Simulation summary

| Compound | System | Method | Remark | Result |
|---|---|---|---|---|
| Si(111) with one Cl on each top Si atom | etch step (*Si)2SiCl2 + HCl(g) → (*Si)SiCl3 + *SiH (HCl breaking the Si-Si back bond; once the site has reacted with 1 HCl), periodic surface cell, 1.15 nm² in area | ωB97M-V//r²SCAN+rVV10 with a CCSD(T) cluster correction | not checked against measurements; includes the strain of a crowded layer | initial-state adsorption energy E$_{ads}$ (negative values indicate binding) -0.15 eV; energy of reaction, separated reactants to product 0.10 eV |
| α-cristobalite SiO2(101) with 4.9 single silanols per nm² | reaction O-TaCl4* + H2O → O-TaCl3(OH)* + HCl (co-reactant's ligand exchange; following O-H* + TaCl5 → O-TaCl4* + HCl; the grafted Ta is bonded to one O and one OH of the surface), 1.63 nm² cell | ωB97M-V//r²SCAN+rVV10 | not checked against measurements | binding energy before reaction (negative if bound) -1.17 eV; reaction energy ΔE, separated reactants → separated products 0.09 eV; energy of the separated products relative to the separated reactants, at the best site found -0.17 eV; E(adsorbed products) − E(separated reactants), before desorption -0.31 eV; energy of desorption of the gaseous product 0.39 eV |